Simulation summary

orthorhombic CaIrIn2 in Pnma, orthorhombic / r2SCAN / K_0: 80 GPa